Calculated properties

compound	symmetry	system	method	remark	result
monoclinic Cu3SbTe3S	Cm, No. 8	-	DFT-LDA	-	density of states within about 0.4 eV of the Fermi level 0.458 states/eV per atom
triclinic Ti3Te5	P-1, No. 2	P substitutional on Te (site 4 of 5), 1-in-20 replacement	r2SCAN meta-GGA	-	lattice constant a 6.688 Å; lattice constant b 7.517 Å; lattice constant c 9.298 Å; mean distance from the doped site to its 4 nearest neighbours 2.485 Å; change in volume per atom -1.445 %
Hg3Zn2Te5	Imm2	(100) surface, 4.5 Å film	HSE06 hybrid DFT	-	surface energy 0.13 J/m²
tetragonal Ca2PtZn3Ga4	P-4m2, No. 115	Sr substitutional on Ca, 1-in-8 replacement	HSE06 hybrid DFT	doubtful	density of states within about 0.4 eV of the Fermi level 0.324 states/eV per atom
trigonal RbFeS2O8	P-3, No. 147	neutral interstitial Fe, 36 atoms per supercell	r2SCAN+rVV10	not the ground state; doubtful: the run may have ended in a false, metastable or unconverged electronic or spin state	theoretical gap between filled and empty levels 0.055 eV
orthorhombic AuAlS2	Ibam, No. 72	Cd substitutional on Al, 1-in-8 replacement	PET-OMat-S+D3(BJ) (machine-learned potential)	-	substitution energy 1.96 eV
ScTiNi2	P4/mmm	-	DFT (PBEsol)	-	elastic Debye temperature 369.5 K
monoclinic GaAlIn3BP6	Cm, No. 8	-	AK13	-	electron effective mass 0.49 electron masses
La6ZnIn5	Cmmm	(100) surface, 8.2 Å film	SOGGA	-	density of states within about 0.2 eV of the Fermi level 1.270 states/eV per atom
Ga5PAs4	Imm2	-	r2SCAN meta-GGA	-	hole mass (harmonic mean over directions) 0.172 m_e
SrCa2Zn2	I4/mmm	-	OFR2	doubtful: it includes the strain energy of another functional's geometry	formation energy -0.09 eV per atom
cubic Gd3Cu3Sb4	I-43d, No. 220	-	r2SCAN meta-GGA	-	largest spin moment on one atom 7.063 μB
rhombohedral BaSrPBr	R3m, No. 160	-	DFT (PBEsol)	-	lowest optical phonon at the zone centre (negative if imaginary) 68.11 cm⁻¹
PtPd6Ag2	C2/m	(100) surface, 8.3 Å film	TM	-	work function 4.74 eV
rhombohedral KClF6(11-20)	R-3, No. 148	11.2 Å thick film	PBEsol+D3(BJ)	-	ionization energy 8.22 eV
monoclinic Sr2InSbO6	C2/m, No. 12	N substitutional on O (3-fold site), 1-in-18 replacement	r2SCAN meta-GGA	-	substitution energy 5.13 eV